[r2SCAN+U] CrH6K3O6 in R-3c: mean Bader charge on potassium atoms = 0.86 e, mean Bader charge on chromium atoms = 1.89 e, mean Bader charge on oxygen atoms = -1.25 e, mean Bader charge on hydrogen atoms = 0.51 e
[r2SCAN+rVV10] tetrabromophosphonium tribromide (PBr7) in Pnma: mean Bader charge on phosphorus atoms = 1.19 e, mean Bader charge on bromine atoms = -0.17 e
[DFT-r2SCAN] Ba2MgO6Rh in Fm-3m: mean Bader charge on barium atoms = 1.60 e, mean Bader charge on magnesium atoms = 1.77 e, mean Bader charge on rhodium atoms = 1.96 e, mean Bader charge on oxygen atoms = -1.15 e
[DFT-r2SCAN] SrNiIn3 in Pnma: mean Bader charge on strontium atoms = 1.31 e, mean Bader charge on nickel atoms = -0.63 e, mean Bader charge on indium atoms = -0.23 e
[DFT-r2SCAN] Ba3BiO6 in R-3: mean Bader charge on barium atoms = 1.59 e, mean Bader charge on bismuth atoms = 2.58 e, mean Bader charge on oxygen atoms = -1.22 e
[r2SCAN+rVV10] CaLa3Sb4 in Pm-3m: mean Bader charge on calcium atoms = 1.42 e, mean Bader charge on lanthanum atoms = 1.59 e, mean Bader charge on antimony atoms = -1.55 e
[DFT-r2SCAN] Ti4WIr5 in P4/mmm: mean Bader charge on titanium atoms = 1.52 e, mean Bader charge on tungsten atoms = 0.96 e, mean Bader charge on iridium atoms = -1.41 e
[r2SCAN+U] F6NiRb2Sr in Fm-3m: mean Bader charge on rubidium atoms = 0.90 e, mean Bader charge on strontium atoms = 1.69 e, mean Bader charge on nickel atoms = 1.49 e, mean Bader charge on fluorine atoms = -0.83 e
[DFT-r2SCAN] CrRb3S6Sc2 in C2/m: mean Bader charge on rubidium atoms = 0.79 e, mean Bader charge on scandium atoms = 1.89 e, mean Bader charge on chromium atoms = 1.45 e, mean Bader charge on sulfur atoms = -1.27 e
[DFT-r2SCAN] Co2Cr6CuSe12 in C2/m: mean Bader charge on copper atoms = 0.57 e, mean Bader charge on cobalt atoms = 0.84 e, mean Bader charge on chromium atoms = 1.23 e, mean Bader charge on selenium atoms = -0.80 e
[r2SCAN+U] NiO4Ta in P2/c: mean Bader charge on nickel atoms = 1.54 e, mean Bader charge on tantalum atoms = 3.02 e, mean Bader charge on oxygen atoms = -1.14 e
[DFT-r2SCAN] La2S6ScY in P21/c: mean Bader charge on lanthanum atoms = 1.97 e, mean Bader charge on yttrium atoms = 2.01 e, mean Bader charge on scandium atoms = 1.89 e, mean Bader charge on sulfur atoms = -1.31 e